According to r²SCAN+rVV10, C₅H₅N on bare Mo(110) (0.89 intact molecules per nm²) has a d_min(C_ads-Mo_surf) of 2.20 Å, a d_min(N_ads-Mo_surf) of 2.08 Å, a largest-magnitude change in C-N bond length on adsorption (signed) of 0.074 Å, a largest change in C-C bond length on adsorption of 0.064 Å and a largest-magnitude change in C-H bond length on adsorption (signed) of 0.026 Å.
At the rev-vdW-DF2 level, CH3CCH/β-Mo2N(001) (mixed Mo/N termination) shows a d_min(C–Mo), adsorbate C to surface Mo of 2.10 Å, a d_min(H–Mo), adsorbate H to surface Mo of 2.02 Å, a maximum C-H bond length within the adsorbate of 1.17 Å and a longest C–C bond in the adsorbed species of 1.50 Å.